Simulation summary

1. orthorhombic Pt2CuAl (space group Cmmm, No. 65): RPA@r2SCAN energy per atom referenced to the P4/mmm structure 36.89 meV/atom